DFT results

| formula | space group | system | theory | remark | result |
|---|---|---|---|---|---|
| IrSc4Te | Pnma, no. 62 | - | r2SCAN+rVV10 | - | modulus of rigidity 41 GPa; Young's modulus 105 GPa |
| Zr5Al3C | P63/mcm | - | r2SCAN, with independent particles | - | film extinction coefficient at 365 nm 2.35; Re(ñ) of the film at 365 nm 2.24 |
| Sc5MgIn3 | P63/mcm | (10-10) surface | DFT (r2SCAN) | - | surface energy per unit area 1.17 J/m2 |
| BaCu3O4 | Cmmm, no. 65 | - | r2SCAN+U | without scattering by spins | r2SCAN+U phonon thermal conductivity in the a direction at 300 K from Boltzmann transport theory 7.08 W/mK; lattice thermal conductivity along the b axis at 300 K (BTE, r2SCAN+U) 6.74 W/mK; phonon thermal conductivity in the c direction at 300 K from the BTE with r2SCAN+U force constants 2.83 W/mK; phonon thermal conductivity κph in the direction where it is highest, from the Boltzmann equation with r2SCAN+U at 300 K 7.08 W/mK; r2SCAN+U BTE mean phonon thermal conductivity at 300 K neglecting phonon-isotope scattering 5.58 W/mK |
| Sc3Se2Si | C2/c, no. 15 | - | r2SCAN+rVV10 | - | volume 20.3 Å^3/atom |
| Ba3(BO3)P | P63/mmc | (10-10) surface | DFT (r2SCAN) | - | surface energy per unit area 0.73 J/m2 |
| MgN6Zr5 | P-3m1, no. 164 | - | r2SCAN+rVV10 | - | modulus of rigidity 150 GPa; Young's modulus 372 GPa |
| Be2GeO7Y2 | P-421m, no. 113 | - | DFT (r2SCAN) | - | r2SCAN electronic dielectric constant 3.53 |
| CuMnPt6(211) slab | Fm-3m, no. 225 | - | DFT (r2SCAN) | - | surface energy per unit area 1.98 J/m2 |
| PbVO3 | P4mm | - | HSE06, on the structure from r2SCAN+U, of the electrons alone, at long wavelengths | - | optical anisotropy Δn 0.028; refractive index n 2.270 |
| Ag2BeS4Sn | I-42m, no. 121 | - | HSE06 with spin-orbit coupling where it matters, at 300 K | - | m*_DOS,e (HSE06) 0.24 mₑ |
| Sn2Te3 | R-3m, no. 166 | - | rev-vdW-DF2 | - | volumetric mass density 6.50 g cm⁻³; energy above the lowest-energy combination of other phases 33 meV per atom; total density of states (TDOS) at EF 0.50 per eV per atom |
| Ti6Al2C | P-3m1 | - | DFT (r2SCAN) | - | spectral width of the hyperbolic region 0.00 eV; CIELAB chroma 4; lightness in CIE L*a*b* colour space 75.8; a* (+ red, − green) 4; b* color value (+ yellow, − blue) 0.0; minimum plasma frequency over polarization directions 1.48 eV |
| AlCuSm | P-62m, no. 189 | - | DFT-PBEsol | - | volume 19.2 Å^3/atom |
| Ag2SiO3 (silver metasilicate) | P212121, no. 19 | - | DFT (r2SCAN) | - | optical permittivity ε_opt 4.34; lowest Γ-point optical vibrational wavenumber 37 1/cm; highest phonon frequency at Γ with the non-analytical term correction 1031 1/cm |
| Ag2MgSiTe4(110) slab | I-4, no. 82 | - | DFT (r2SCAN) | - | surface energy per unit area 0.41 J/m2 |